compound & space group & method & remark & second-harmonic coefficient (d14) [pm/V] \\
\hline
Cs2Ag2ZrTe4 & C222, #21 & r2SCAN meta-GGA & signs depend on the cell's orientation & 8.33 \\